Calculated properties

| crystal | space group | case | theory | remark | surface energy [J/m2] | measured |
|---|---|---|---|---|---|---|
| NNaSn (10-11) | P6_3mc | - | r2SCAN+rVV10 | may be polar | 1.0 | - |
| O6PbSnTi2 (110) | P4mm | - | r2SCAN | - | 0.8 | - |
| As2Pd2Sr (104) | I4/mmm | - | r2SCAN+rVV10 | - | 0.9 | - |
| Ba7SnW8N24 | P1 | (100) surface | r2SCAN | may be polar | 0.8 | - |
| AgGaO4Zn2 (102) | I-42m | - | r2SCAN | - | 1.1 | - |
| V-phase Nb4Ni4Si7 (501) | - | non-spin-polarized | r2SCAN | - | 2.1 | - |
| AlN4Zr3 (100) | Pm-3m | - | r2SCAN+rVV10 | - | 1.6 | - |
| tetraphosphorus hexaoxide (021) | P2_1/m | - | r2SCAN+rVV10 | - | 0.1 | - |
| AlPdSn (331) | F-43m | - | r2SCAN | - | 1.0 | - |
| Ag2GeTe4Tl2 (112) | Ibam | - | r2SCAN+rVV10 | - | 0.3 | - |
| CdIn4Sb4Se | Cm | (30-2) surface | r2SCAN+rVV10 | - | 0.5 | - |
| MgRh7 (110) | Fm-3m | - | r2SCAN | - | 2.4 | - |
| Cu8Ge4Mg4NTe15 (30-1) | Cm | - | r2SCAN | - | 0.4 | - |
| GeNi2Sr (0001) | P6_3/mmc | non-spin-polarized | r2SCAN | - | 1.0 | - |
| Ag24AsS32Sb7 (11-1) | Cm | - | r2SCAN | - | 0.3 | - |
| FeCo2 | P-3m1 | (10-10) surface | r2SCAN | - | 2.8 | - |
| cobaltite (cobalt arsenic sulfide) | - | (010) face, non-spin-polarized | r2SCAN | - | 1.0 | - |
| BCFe2Lu (001) | Cmcm | - | r2SCAN | - | 2.7 | - |
| SnTi3 (111) | Pm-3m | - | r2SCAN+rVV10 | - | 1.8 | - |
| WZ indium(III) phosphide (21-30) | - | - | r2SCAN+rVV10 | - | 0.8 | InP (F-43m): surface energy 0.86 J/m² ((110) face, fracture surface energy) |
| C7RuSi4V20 (111) | Cmm2 | - | r2SCAN | - | 2.8 | - |
| CaHf4N5 | I4/m | (310) surface | r2SCAN | - | 1.5 | - |
| GeNa2Se3 (11-1) | P2_1/c | - | r2SCAN+rVV10 | - | 0.4 | - |
| Cu3TbTe3 (102) | Pnnm | - | r2SCAN | - | 0.4 | - |